DFT results

* Ag2In (Cmcm), +1.5% biaxial strain in the (001) plane, other dimensions held: WC density of states N(E) averaged over approximately EF ± 0.2 eV 0.275 states/eV per atom
* BeCuGe2As4 (I-42m): DFT (r2SCAN) density of states N(E) averaged over approximately EF ± 0.2 eV 0.377 states/eV per atom
* BaInGe (Pnma): SevenNet-0 (machine-learned potential) E_form -0.56 eV per atom
* GaSn (P-6m2): DFT (r2SCAN) (remark: doubtful) Fermi velocity averaged over the Fermi surface 13.37 10⁵ m/s
* PtN2O2 (R-3m): DFT (LDA) (remark: doubtful: it relaxed to a cell whose proportions differ from the given one's by over 8%) static dielectric constant κ 6.2
* CrB-type ScSi: hybrid DFT (HSE06) density of states N(E) averaged over approximately EF ± 0.2 eV 0.388 states/eV per atom, Fermi velocity averaged over the Fermi surface 5.669 10⁵ m/s
* Ta5Pd (P4/mmm): DFT (r2SCAN) density of states N(E) averaged over approximately EF ± 0.2 eV 0.922 states/eV per atom, ħω_p (directional average) 5.457 eV, free-carrier plasma energy in the ab plane 6.019 eV, c-axis unscreened plasma energy 4.109 eV, orientationally averaged ρλ figure of merit 8.827 10⁻¹⁶ Ω m², in-plane ρλ product 7.316 10⁻¹⁶ Ω m²
* ordered Ti2.5Hf0.5Sb (P-4m2): DFT (PBEsol) (remark: doubtful: the average over energy may be far from the value at the Fermi level itself, and can even change the other way) density of states N(E) averaged over approximately EF ± 0.2 eV 1.588 states/eV per atom
* LiSc2TaO6 (R3), +0.75% biaxial strain in the (0001) plane: DFT (r2SCAN) calculated lowest direct band-gap energy E_dir 4.775 eV
* Zn2VO4 (Fd-3m): DFT (PBEsol) largest normal-mode wavenumber at the simulation cell's Brillouin-zone center 709.6 cm-1, maximum local spin moment 0.802 μB
* CaMgC4 (Cmmm): DFT (r2SCAN) (remark: without LO-TO splitting) highest optical phonon frequency at Γ 1988 cm-1
* In3Al2P3Sb2 (R3m): DFT (r2SCAN) V/N 27.1 Å3/atom
* ordered Mg0.5Hg0.5Te (I-42d), at 2 GPa: PET-OMAD-S (machine-learned potential) (remark: without LO-TO splitting) highest optical phonon frequency at Γ 270 cm-1
* CsCdInBr2Cl4 (C2): DFT (PBEsol) lowest ω_opt(Γ) (< 0 if imaginary) 36.41 cm-1, relative permittivity εr (electronic contribution, averaged over directions) 2.962, static refractive index n(0) averaged over directions 1.721
* Bi2Ir (Fm-3m): DFT (LDA) V/N 23.9 Å3/atom
* SrCaAuBi (F-43m): DFT (PBEsol) V/N 28.3 Å3/atom
* Ba2ZrSnO6 (Fm-3m): DFT (PBEsol) (remark: doubtful: two programs disagree under PBEsol) lowest ω_opt(Γ) (< 0 if imaginary) 58.25 cm-1
* In4Pb (C2/m): HSE12 V/N 27.6 Å3/atom
* CaGe (Cmcm), +3% biaxial strain in the (001) plane: hybrid DFT (HSE06) density of states N(E) averaged over approximately EF ± 0.2 eV 0.329 states/eV per atom, strain energy per atom 13.88 meV atom⁻¹, average in-plane stress (σxx + σyy)/2 (tensile > 0) 2.773 GPa
* CaF2 (Fm-3m), -2% uniaxial strain along [110]: DFT (PBEsol) static dielectric constant κ 7.9; vs experiment: unstrained CaF2 (fluorite, Fm-3m): static permittivity = 6.76 (at 1 MHz)
* B3PAsSb (P3m1), at 4 GPa: N12 (remark: without LO-TO splitting) highest optical phonon frequency at Γ 801 cm-1
* HfRuCoGa (F-43m): DFT (LDA) V/N 13.7 Å3/atom
* Sr2Cr3As2O2 (I-4m2), at 4 GPa: hybrid DFT (HSE06) V/N 16.2 Å3/atom
* NbTi (Cmmm): DFT (r2SCAN) crystallographic density Dx 6.683 g/cc, average nearest-neighbor distance 2.824 Å, lattice parameter a 3.270 Å, b 4.604 Å, unit cell dimension c 4.647 Å, mean distance between the titanium site and the 12 closest atoms 2.978 Å
* CsVS2 (C2/c), -3% uniaxial strain along [010], other dimensions held: SevenNet-l3i5 (machine-learned potential) (remark: without LO-TO splitting) highest optical phonon frequency at Γ 453 cm-1
* perovskite YRuO3, +1.6% biaxial strain in the (010) plane: MACE-MPA-0 (machine-learned potential) strain energy per atom 5.534 meV atom⁻¹, average in-plane stress (σxx + σyy)/2 (tensile > 0) 4.687 GPa
* CdZn3Se2Te2 (Pm): Stillinger-Weber (force field) lowest ω_opt(Γ) (< 0 if imaginary) 67.52 cm-1
* Y2AlAg (Fm-3m): WC V/N 23.3 Å3/atom
* SrCuSeF (P4/nmm), +2% uniaxial strain along [110]: AM05 (remark: without LO-TO splitting) highest optical phonon frequency at Γ 301 cm-1
* Hf4CN (Cmmm): DFT (PBEsol) (remark: without LO-TO splitting) highest optical phonon frequency at Γ 637 cm-1
* GaB2P3 (P3m1), -1.6% biaxial strain in the (0001) plane: r2SCANh strain energy per atom 7.527 meV atom⁻¹, average in-plane stress (σxx + σyy)/2 (tensile > 0) -5.222 GPa
* GeBiTe2Se (C2), +1% biaxial strain in the (001) plane: BEEF-vdW (remark: without LO-TO splitting) highest optical phonon frequency at Γ 282 cm-1